First-principles data

r2SCAN+rVV10 run on Ac2GeI2 (R-3m, #166) finished: E_form = -1.46 eV per atom
r2SCAN+rVV10 run on LiCrS2 (I41/amd, #141) finished: mass density = 3.32 g/cm^3, energy relative to competing phases = 126 meV/atom, cohesive energy (E_coh) = 4.06 eV per atom [experiment: LiCrS2 (ordered NiAs type, P-3m1): density 3.26 g/cm³ (X-ray density, X-ray diffraction)]
r2SCAN+rVV10 run on ZrNI (R-3m, #166), temperature: 300 finished: fractional four-phonon contribution to the inverse lifetime of heat-carrying phonons at 300 K from Boltzmann transport theory at the r2SCAN level = 5 %, phonon mean free path at 50% cumulative lattice thermal conductivity at 300 K (BTE, r2SCAN) = 72.4 nm
DFT-PBEsol run on Li2RuSi (P4/nmm, #129) finished: total magnetic moment per atom = 0.00 μB/atom